Within HSE06, NbRhNi2 (space group P4/mmm) is found to have an atomic volume of 12.8 A^3/atom.

Within WC, Fe1 Mn2 Pd2 Pt1 (space group P4mm) (+3% [110] uniaxial strain) (remark: not the ground state) is found to have a DOS near EF (about ±0.2 eV) of 0.680 states/eV per atom, a spin polarization near the Fermi level of -59.97 % and a largest atomic spin magnetic moment of 3.815 Bohr magnetons.

Within HISS, C2 N2 Te4 (space group P2₁/c) is found to have a calculated band-gap energy of 2.04 eV.

Ta3Ir3Ge2Si (space group P-62m) was studied in r2SCAN, where its atomic volume equals 15.3 A^3/atom.

vanadium digermanide (space group Pnma) was studied in HSE12, where its DOS near EF (about ±0.4 eV) equals 0.408 states/eV per atom.

1T-HfS2 (space group P-3m1) was studied in rev-vdW-DF2, where its atomic volume equals 22.0 A^3/atom.

Ba1 La1 Ni1 O6 Ru1 (space group I-4) was studied in PBEsol+DMFT, where its largest local d moment surviving at long times in the paramagnet equals 2.452 Bohr magnetons and its maximum instantaneous local moment of a d shell equals 2.750 Bohr magnetons.

Al1 Ta5 (space group C2/m) was studied in PBEsol (remark: without LO-TO splitting), where its top zone-centre optical mode equals 309 cm-1.

Within PET-OMat-S (machine-learned potential), V11Cu (space group Immm) (remark: without LO-TO splitting) is found to have a top zone-centre optical mode of 273 cm-1.

Fe1 Pt5 (space group C2/m) was studied in EAM (force field) (remark: without LO-TO splitting), where its top zone-centre optical mode equals 208 cm-1.

Within WC, LaY4ScO9 (space group Cm) (remark: doubtful: it includes the strain energy of another functional's geometry) is found to have an E_form of -3.74 eV atom⁻¹.

Ba2AlNbO6 (space group Fm-3m) (+2% biaxial strain in the (111) plane, other dimensions held) was studied in HSE06 (remark: doubtful: the result may have an error that comes from the set-up or the analysis), where its directionally averaged hole effective mass (harmonic mean) equals 1.281 m_e.

Bi1 Br6 Cd1 Rb1 (space group P312) (cell parameters taken from CsCdBiBr₆) was studied in LDA, where its calculated band-gap energy equals 3.39 eV.

manganese(II) chloride (space group P4/nbm) was studied in LDA, where its me* equals 1.07 m_e.

Within PBEsol, Ge4 Si1 (space group R-3m) (+2% (11-20) biaxial strain) is found to have an E_strain of 8.575 meV atom⁻¹ and an average in-plane stress (σxx + σyy)/2 (tensile > 0) of 3.074 GPa.

Br2 Cl2 Cr1 Rb2 (space group I4/mmm) (↑↓↑↓ spin stacking of (110) planes) was studied in MVS, where its largest atomic spin magnetic moment equals 3.714 Bohr magnetons.

Within PBEsol+D3, Br6 Cd1 Sn1 (space group P-3) is found to have a calculated band-gap energy of 0.71 eV.

Ir1 La1 O6 Sb1 (space group P-31c) was studied in PBEsol, where its magnetic moment per atom equals 0.11 μ_B/atom.

Cs1 Nb1 S3 (space group Amm2) was studied in HSE06, where its calculated minimum direct band gap equals 2.426 eV.

Bi1 I6 Mg1 Na1 (space group P312) was studied in MACE-MPA-0 (machine-learned potential), where its bulk elastic modulus equals 12 GPa.

Within r2SCAN, Ge2 Nb1 Sc2 Ti1 (space group P-4m2) (under biaxial strain of +3% in the (001) plane, other dimensions fixed) is found to have a DOS near EF (about ±0.2 eV) of 0.654 states/eV per atom, an E_strain of 24.64 meV atom⁻¹ and an average in-plane stress (σxx + σyy)/2 (tensile > 0) of 6.997 GPa.

Within TASK, Al2 B1 Ga1 In1 P5 (space group Cm) is found to have a me* of 0.36 m_e.

As3 Ga8 P4 Sb1 (space group P3m1) was studied in HSE06, where its calculated minimum direct band gap equals 0.460 eV.

CFN (space group I4mm) was studied in rVV10 (remark: without LO-TO splitting), where its top zone-centre optical mode equals 2271 cm-1.

Within r2SCAN, Cd1 Pb2 Sn1 Te4 (space group R3m) (R3m-ordered, unlike-pair fraction 30%) is found to have a mass per unit volume of 7.390 g cm⁻³, a mean nearest-neighbour (NN) spacing of 3.160 Å, an a-axis lattice constant of 4.516 Å and a c-axis length of 88.24 Å.

Ag1 C2 K1 N2 (space group R-3m) was studied in MS2 (remark: doubtful: it includes the strain energy of another functional's geometry), where its E_form equals 0.06 eV atom⁻¹. In experiments on Ag1 C2 K1 N2 (P-31c), the formation enthalpy is -16.3 kJ/mol (298.15 K).

Within PBEsol, La4Y3AlO12 (space group P-1) (+1.2% biaxial strain in the (100) plane) is found to have a calculated band-gap energy of 4.17 eV.

Within HISS, Cd2Si2Sb3P (space group C2) is found to have a calculated minimum direct band gap of 1.392 eV.

Within PET-OMAD-S (machine-learned potential), Ag4 Ca5 Pd1 (space group P4/mmm) is found to have a C44 of 24.82 GPa, a polycrystalline Poisson's ratio ν (Hill average) of 0.297, an aggregate compressional wave velocity VP of 3.710 km/s, a polycrystalline transverse sound velocity of 1.995 km/s and a Debye temperature from elastic constants of 231.7 K.

Hf3NiN (space group Cmcm) was studied in WC, where its DOS near EF (about ±0.2 eV) equals 0.447 states/eV per atom.

Co1 Mo5 Ta2 (space group Pmmm) was studied in HISS, where its calculated band-gap energy equals 0.00 eV.

Within PET-OMat-S+D3(BJ) (machine-learned potential), Au1 Na1 Se2 Te1 (space group C2/c) (remark: without LO-TO splitting) is found to have a top zone-centre optical mode of 231 cm-1.